Simulation summary

Within HISS, Hf2GaSb3 in P-4m2 (remark: without LO-TO splitting) is found to have a highest zone-center phonon of 201 cm⁻¹.
Within rVV10, Hf3Te2 in I4/mmm (+0.75% biaxial strain in the (001) plane) (remark: without LO-TO splitting) is found to have a highest zone-center phonon of 165 cm⁻¹.
Within DFT (PBEsol), CaAlGa3 in I-4m2 (remark: without LO-TO splitting) is found to have a highest zone-center phonon of 271 cm⁻¹.
Within HSE06 hybrid DFT, Zr6PtSb2 in P-62m (remark: without LO-TO splitting) is found to have a highest zone-center phonon of 227 cm⁻¹.
Within PET-MAD-S 1.6 (machine-learned potential), K2CaZrS4 in P2/m (remark: without LO-TO splitting) is found to have a highest zone-center phonon of 317 cm⁻¹.
Within HSE06 hybrid DFT, LaCuSnS3 in P21/m (remark: doubtful: this method may have relaxed the cell to another structure than the given one; without LO-TO splitting) is found to have a highest zone-center phonon of 293 cm⁻¹.
Au2AgNiIn2 in C2 (+1% biaxial strain parallel to (010)) was studied in r2SCAN meta-GGA (remark: without LO-TO splitting), where its highest zone-center phonon equals 212 cm⁻¹.
Within PET-OMAD-S (machine-learned potential), Cd2BeS2Te in P3m1 (remark: without LO-TO splitting) is found to have a highest zone-center phonon of 483 cm⁻¹.